DFT results

compound & space group & functional & K$_0$ [GPa] \\
\hline
ordered CaS$_{0.8}$Se$_{0.2}$ & C2/m, No. 12 & DFT-LDA & 64 \\
YNbO$_4$ & Cmcm, No. 63 & GGA-PBEsol & 61 \\
SrTiF$_6$ & Fm$\bar{3}$m, No. 225 & SevenNet-0 (machine-learned potential) & 50 \\
Rb2K2BeP2 & R3m & PET-OMat-S (machine-learned potential) & 16 \\
Hf2MoIn & P4/mmm & PET-OMat-S (machine-learned potential) & 117 \\
MoW$_2$Ru$_3$Ni$_6$ & C2/m, No. 12 & SevenNet-l3i5 (machine-learned potential) & 246 \\
ordered InP$_{0.75}$Sb$_{0.25}$ & Amm2, No. 38 & DFT-LDA & 62 \\
Cd4HgSSeTe3 & Cm & Stillinger-Weber (force field) & 48 \\
TiAl$_7$ & Fm$\bar{3}$m, No. 225 & EAM (force field) & 63 \\
BaOsRuO6 & P312 & MACE-MPA-0 (machine-learned potential) & 88 \\
CaCu$_4$Tl & F$\bar{4}$3m, No. 216 & MACE-MPA-0 (machine-learned potential) & 71 \\
Zr$_2$VGa$_3$ & R$\bar{3}$m, No. 166 & GGA-PBEsol & 135 \\